DFT results

r2SCAN predicts that a (01-11) slab of CTh₂ (P-3m1) has a surface energy of 1.05 J/m². r2SCAN gives a (013) slab of K₂O₁₀UW₂ (Pnma) a surface energy of 0.38 J/m². r2SCAN predicts that a (121) slab of orthorhombic antiperovskite Ca₃OSi (Pnma) has a surface energy of 0.86 J/m². r2SCAN+rVV10 gives the (01-12) surface of Au5In (R32) a surface energy of 1.11 J/m².